MgO, S-on-O substitution (SO), charge +1, spin 1/2, about D2h symmetry, nucleus: Mg with 6 O at 2.10 to 2.11 Å, 3.63 Å from the atom with the most spin, mean of 4 alike; r2SCAN on HSE06 geometries; quadrupole coupling eQVzz/h of ²⁵Mg: -0.36 MHz; net spin on the atom (in its Voronoi cell): -0.002 electrons